1. simple cubic germanium in Pm-3m, neutral N interstitial, 32-atom cell, chemical potentials of the pure elements: MACE-MPA-0 (machine-learned potential) formation energy E_f 2.70 eV
2. Sn2S3Se in Cm, Cl substituting for S (site 5 of 6), 16.7% Cl: DFT (LDA) computed largest Eg near the Fermi energy 0.463 eV, computed gap between the highest occupied and lowest unoccupied levels 0.000 eV
3. SnZnS2 in R3m, sheet, 4 layers: PBE0@PBE (remark: doubtful) electron affinity 3.79 eV
4. MgS₄Zn₃ in P3m1, As replacing S (site 2 of 4), 25% As substitution: DFT-r2SCAN a-axis length 3.829 Å, c-axis lattice parameter 13.15 Å, average distance from the dopant site to its 4 nearest neighbors 2.466 Å, atomic volume change ΔΩ/Ω0 2.800 %
5. GeO2, (101) film, about 7 Å thick: DFT (LDA) electron affinity 5.42 eV
6. delta-titanium(II) hydride in Fm-3m, Mn replacing Ti, site fraction 1/8: TPSS (remark: doubtful: it includes the strain energy of another functional's geometry) substitution energy 1.75 eV
7. silver indium ditelluride chalcopyrite (1 1 0), slab thickness = 4.5 Å: HSE06@PBE VBM depth below vacuum 5.80 eV
8. GeO₈Si₃ in P1, neutral Ge-on-Si antisite defect (site 2 of 3), 24-atom cell, chemical potentials of the pure elements: PBEsol+D3(BJ) (remark: doubtful: it includes the strain energy of another functional's geometry) formation energy E_f 3.64 eV
9. rhombohedral SbI3 in R-3, Zn substituting for Sb, 25% Zn: rev-vdW-DF2 computed largest Eg near the Fermi energy 1.888 eV, computed gap between the highest occupied and lowest unoccupied levels 0.000 eV [experimental value: undoped SbI3 (R-3): band gap 2.3 eV]
10. AuNaPb in Fmmm: PET-OMAD-S (machine-learned potential) volume per atom 24.2 A^3/atom
11. dithallium oxide in R-3m, 2D sheet, 1L nanosheet: r2SCAN+D3(BJ) cleavage energy Ecl 0.34 J/m2
12. Si2CGe in P3m1, neutral Si vacancy (site 1 of 4), 32-atom cell: DFT-PBEsol electronic DOS in a window of about ±0.4 eV centered on the Fermi energy 0.195 states/eV per atom
13. N₂ScY in C2/m: LAK (remark: doubtful: it includes the strain energy of another functional's geometry) formation energy from the elements -1.93 eV per atom
14. HfN₃TiZr in Fmm2: PET-MAD-S 1.6 (machine-learned potential) volume per atom 11.3 A^3/atom
15. NbS₂Sn in P6₃/mmc, N replacing S, site fraction 1/16: DFT-PBE (remark: doubtful) electronic DOS in a window of about ±0.4 eV centered on the Fermi energy 0.362 states/eV per atom
16. wurtzite CuCl in P63mc, (10-10) surface, 6.6 Å film: DFT-r2SCAN (remark: doubtful: the cells may differ in a second way, such as a distortion that only some of them made, so their differences needn't come from the stated change) electron affinity 3.70 eV
17. Hf2Ga in I4/mcm, (101) surface, 4.2 Å film: DFT-PBE nearest-neighbor distance averaged over all atoms 2.800 Å, distance between the top and bottom atomic planes of the slab 2.649 Å, shortest interatomic distance 2.781 Å
18. Hg2ZnTe3 in P1, As substituting for Te (site 5 of 6), 1 in 12: DFT-r2SCAN a-axis length 4.475 Å, cell length b 7.783 Å, c-axis lattice parameter 11.94 Å, average distance from the dopant site to its 4 nearest neighbors 2.535 Å, atomic volume change ΔΩ/Ω0 -2.358 %
19. Al₂Ru₃Ti in P-3m1: DFT-PBE (remark: doubtful: it includes the strain energy of another functional's geometry) energy of mixing ΔE_mix (reference states: RuAl and RuTi, both in space group Pm-3m) -48.24 meV per atom
20. zirconium sulfocarbide MAX phase (11-20), slab thickness = 8.5 Å: PET-OMat-S (machine-learned potential) surface energy 2.06 J/m2
21. ThS in Fm-3m, (110) surface, 10.0 Å film: DFT (LDA) work function Φ 3.28 eV [experimental value: ThS (Fm-3m): work function 3.4 eV (Richardson constant 100 A/cm2K2)]
22. HfZrNbN3 in I4mm: DFT-PBEsol a-axis length 3.162 Å, c-axis lattice parameter 13.48 Å, mass density 9.971 g/cc, nearest-neighbor distance averaged over all atoms 2.201 Å, shortest interatomic distance 2.149 Å
23. Hf₂MgO₅ (0 0 1) in Cmcm, slab thickness = 5.2 Å: DFT-r2SCAN nearest-neighbor distance averaged over all atoms 1.923 Å, distance between the top and bottom atomic planes of the slab 4.309 Å, shortest interatomic distance 1.833 Å
24. tetratantalum hafnium pentacarbide in R-3m: DFT-PBEsol electronic DOS in a window of about ±0.4 eV centered on the Fermi energy 0.283 states/eV per atom, Hill shear modulus 223.7 GPa, E_Hill 545.7 GPa, second-order elastic constant C11 604.5 GPa, second-order elastic constant C12 162.2 GPa, second-order elastic constant C13 205.1 GPa [experimental value: HfTa4C5 (Fm-3m): Young's modulus 459 GPa (ceramic, hot-pressed, 6.6% porosity)]